First-principles data

[DFT (r2SCAN)] α-alumina, Zn–vacancy complex (Zn_Al–V_O), in the q = -1 charge state: Al QTAIM charge (single atom, 2.2 Å from the defect centre, lower-valued of 2 site types there) = 2.41 e, Bader charge of one Al atom 2.2 Å from the defect center (higher value of the 2 types at that distance) = 2.48 e, Bader charge on a single Al atom at 2.4 Å from the defect centre = 2.47 e, average net Bader charge of 2 oxygen atoms at a distance of 2.4 Å from the defect centre = -1.60 e, average net Bader charge of 2 oxygen atoms at a distance of 2.5 Å from the defect centre = -1.64 e, Bader charge on a single O atom at 2.7 Å from the defect centre = -1.70 e
[r2SCAN (VASP)] GaP (gallium phosphide) (space group F-43m), Al substituting for Ga at the (111) coherent twin boundary, rotation-type twin, total supercell charge 0: net atomic charge of Al from Bader analysis, site nearest the fault plane = 2.1 e, minimum Al–P separation for the site nearest the fault plane = 2.365 Å, off-site shift Δr(Al) at the site closest to the fault = 0.01 Å, Bader charge of Al far from the fault = 2.1 e, d_min(Al–P) far from the fault = 2.363 Å, distance of the Al atom from its ideal site in the bulk-like region far from the fault = 0.00 Å
[r2SCAN on r2SCAN+rVV10 geometries] bare a-InGaZnO4 surface, Al atom (bonded to O and 2 C, and to O of the surface) of intact adsorbed AlMe2(OiPr), adsorption density 0.86 nm⁻² (remark: one small patch, and a learned potential made the glass): Q_Bader of Al (ground state) = 2.36 e, Bader charge on core-ionised Al, counting the hole's positive charge = 2.57 e, Bader electrons gained by the adsorbate upon core-hole creation (overestimates the charge transfer) = 0.20
[r2SCAN on r2SCAN+rVV10 geometries] (2×2)-O_hcp/Ru(0001) at θ_O = 0.25, Al atom (bonded to 3 N, and to O of the surface) of intact adsorbed Al(NMe2)3, adsorption density 0.99 nm⁻²: Q_Bader of Al (ground state) = 2.43 e, Bader charge on core-ionised Al, counting the hole's positive charge = 2.81 e, Bader electrons gained by the adsorbate upon core-hole creation (overestimates the charge transfer) = 0.63